Simulation summary

gas-phase reaction Sc(iPrCp)3 → Sc(iPrCp)2 + iPrCp | a collision-limit estimate on ωB97M-V//PBE0-D3(BJ) (remark: not checked against measurements) | upper-bound log10 k(p→∞) at 200 °C, with k in s⁻¹ -10.8 | upper-bound log10 k(p→∞) at 300 °C, with k in s⁻¹ -5.0 | upper-bound log10 k(p→∞) at 400 °C, with k in s⁻¹ -1.0
monoclinic HfO₂, molybdenum interstitial (Moᵢ), overall spin moment 1 μB when the defect charge is +3, 2 μB when it is +2, metastable arrangement when it is +2 | HSE06 + one-dimensional multiphonon theory (remark: a lower electronic state was found; other routes probably dominate; such values missed their lab check badly, and real capture can be far faster) | electron capture cross section by direct multiphonon emission at 300 K for the defect in charge state +3 1.5e-17 cm² | electron capture cross section by direct multiphonon emission at 150 K for the defect in charge state +3 1.1e-17 cm² | electron capture cross section by direct multiphonon emission at 450 K for the defect in charge state +3 3.2e-17 cm² | C_n (300 K, direct multiphonon capture, defect charge q = +3 before capture) 1.4e-10 cm³/s | E_a of the electron capture cross section around 300 K, defect initially in charge state +3 0.03 eV
CH3CHCH2 adsorbed on Mo(321) | rev-vdW-DF2 (remark: this method missed its lab check on binding energies) | Gibbs adsorption energy within the harmonic approximation at 200 °C and 10 Pa -0.52 eV | Gibbs adsorption energy within the harmonic approximation at 300 °C and 10 Pa -0.25 eV | Gibbs adsorption energy within the harmonic approximation at 400 °C and 10 Pa 0.02 eV
fcc Ni, beryllium substitutional (Be_Ni) | RPBE (remark: this method missed its lab check) | relaxation volume ΔV_rel -3.3 Å^3 | biaxial strain coefficient of the formation energy, (111) plane, tensile strain positive 52 meV/% | formation energy change per unit tensile strain under [100] uniaxial stress 11 meV/%